Computed values

V_O near the SiO$_2$/Si(001) interface, model 3 (0.9 Å into the Si from interface 1, total charge 0, reaction: among the atoms of Si-Si + NH3, a step that breaks N-H and forms Si-H) was studied in HISS (remark: one path at one site in one model; a more direct path may be much lower; not checked against measurements), where its energy of the transition state relative to the neutral site alone and NH3 in the gas equals 0.27 eV.
Within r²SCAN+rVV10, regular Si–O bond near the interface between amorphous SiO$_2$ and amorphous HfO$_2$ on top of it (1.3 Å into the amorphous SiO2 from interface 1, total charge 0, reaction: among the atoms of Si-O + NH3, a step that breaks Hf-O, Hf-O, Si-O, Si-N and N-H and forms Si-N and O-H) (remark: one path at one site in one model; a more direct path may be much lower; may include a change elsewhere in the stack; not checked against measurements) is found to have an energy of the transition state relative to the neutral site alone and NH3 in the gas of 1.40 eV.